formula  symmetry  system  theory  remark  surface energy per unit area [J/m^2]
(10-10)-oriented W<sub>6</sub>Ta surface  R-3  10.3 Å film  PET-OMat-S (machine-learned potential)  -  3.30
(010)-oriented Nb<sub>11</sub>Hf surface  Cmmm  7.0 Å film  r²SCAN+SOC  doubtful: it includes the strain energy of another functional's geometry  2.24
(100)-oriented InNi<sub>2</sub>Np<sub>2</sub> surface  P4/mbm  10.5 Å film  PBEsol  not the ground state  1.61
(010)-oriented ordered Sr<sub>0.5</sub>Ca<sub>0.5</sub>O<sub>2</sub> surface  C2/m  9.5 Å film  LDA  doubtful: it includes the strain energy of another functional's geometry  0.76
(100)-oriented AlZn<sub>2</sub>Cu<sub>5</sub> surface  I4/mmm  5.6 Å film  HSE12s  doubtful: it includes the strain energy of another functional's geometry  1.31
Ca2RuGa3  P63/mmc  (10-10) surface, 4.7 Å film  MS-B86bl  doubtful: it includes the strain energy of another functional's geometry  0.80
(001)-oriented ZnAg<sub>2</sub>F<sub>5</sub> surface  Cmcm  10.6 Å film  r²SCAN+D3(BJ)  -  0.29
LiBC (lithium borocarbide)  P6<sub>3</sub>/mmc  (11-20) surface plane, 5.5 Å film  PBEsol  -  2.92
InAl5  P4/mmm  (110) surface, 6.3 Å film  r²SCAN+rVV10  -  0.94
(010)-oriented SnNi<sub>2</sub>Y<sub>2</sub> surface  Immm  11.1 Å film  HSE06  doubtful: it includes the strain energy of another functional's geometry  1.26
(101)-oriented Pd<sub>2</sub>Pt<sub>4</sub>Mg<sub>2</sub>B surface  I4/mmm  18.6 Å film  r²SCAN+rVV10  -  2.02
(110)-oriented CdMg<sub>2</sub>N<sub>2</sub> surface  I4/mmm  4.4 Å film  r2SCAN  -  0.69